DFT results

## Ti diffusion along the Σ11 (113)[1-10] symmetric tilt grain boundary in fcc Rh
r2SCAN meta-GGA results
remark: this method missed its lab check
ΔE_seg (reference: most stable solute site in bulk Rh, negative = segregation favored): -0.05 eV